| crystal | space group | case | functional | remark | result |
|---|---|---|---|---|---|
| tetragonal TaPd2Au | I4/mmm, #139 | on the lattice of TaPd2Cu | PBEsol | - | Θ_D (elastic) 364.3 K |
| monoclinic FePdNi | C2/m, #12 | - | HSE06 | doubtful: it relaxed to a cell whose proportions differ from the given one's by over 8% | volume per atom 13.2 A^3/atom |
| tetragonal BaCu2P2 | I4/mmm, #139 | - | PBEsol | - | electronic DOS in a window of about ±0.2 eV centered on the Fermi energy 0.476 states/eV per atom |
| tetragonal AgPbOBr | P4/nmm, #129 | at 4 GPa | DD-RSH-CAM | - | computed band-gap energy 2.21 eV |